Calculated properties

[DFT (r2SCAN)] IrSi [Pnma], Cl trapped at a vacancy of Ir, Cl next to 4 Si and 1 Ir: minimum Cl-Si distance = 2.25 Å, minimum Cl-Ir distance = 2.34 Å, off-center displacement of Cl from the vacancy at the nearest ideal Ir site = 0.74 Å